HfO4Zr [Pc], N_{O}-F_{O} associate, polar orthorhombic phase, Hf and Zr in alternate (001) planes, charge +1, spin 1/2, on the O site with 1 Hf and 2 Zr at a mean 2.11 Å and the O site with 2 Hf and 1 Zr at a mean 2.11 Å, about C1 symmetry, nucleus: O with 2 Hf at 2.14 to 2.23 Å and 2 Zr at 2.14 to 2.26 Å, 2.79 Å from the atom with the most spin
functional: r2SCAN on HSE06 geometries
remark: this charge is never the stable one
quadrupole coupling eQVzz/h of ¹⁷O: -1.61 MHz
net spin on the atom (in its Voronoi cell): 0.026 electrons

(Sc, V):HfO2, antipolar orthorhombic Pbca, Sc/(all cations) = 3.12%, V/(all cations) = 3.12%, zero pressure, one Hf30ScVO64 SQS
functional: r2SCAN+rVV10
remark: not checked against measurements
shortest edge of the pseudocubic cell: 4.978 Å
middle edge of the pseudocubic cell: 5.039 Å
longest edge of the pseudocubic cell: 5.208 Å